r2SCAN meta-GGA run on hexagonal Ir₁₉Ca₅P₁₂ (space group P6̄2m, hexagonal) finished: shear modulus = 78 GPa, Young's modulus = 208 GPa
HSE06 hybrid DFT run on In7OsV8O32 (space group C2/m) finished: energy of formation = -2.06 eV per atom
r2SCAN+rVV10 run on triclinic OsBi₇Sb₂₄S₄₈ (space group P1, triclinic) finished: bulk modulus = 30 GPa
r2SCAN meta-GGA run on cubic Cu₇Ge (space group Fm3̄m, cubic) finished: shear modulus = 49 GPa, Young's modulus = 133 GPa